DFT results

Crystal  Case  Theory  Remark  d(N–O) for the 2 closest O neighboring N or its starting site [Å]  N–O stretching force constant for the 2 nearest O atoms among the neighbors of N and of its initial site [eV/Å²]  d(N–Ga) for the 2 closest Ga neighboring N or its starting site [Å]  N–Ga stretching force constant for the 2 nearest Ga atoms among the neighbors of N and of its initial site [eV/Å²]  N–Ga distance (3rd to 4th nearest Ga among the neighbors of N and of its initial site) [Å]  Longitudinal spring constant between nitrogen and its 3rd through 4th nearest gallium atoms among the neighbors of its relaxed and initial positions [eV/Å²]
α-Ga$_{2}$O$_{3}$  substitutional N on the O site (N$_{\mathrm{O}}$), net charge +5, off-centre N in the optimised geometry, akin to an interstitial with an adjacent vacancy  PBEsol  its small supercell probably lowers the symmetry  1.28  35.1  2.85  0.2  3.22  0.5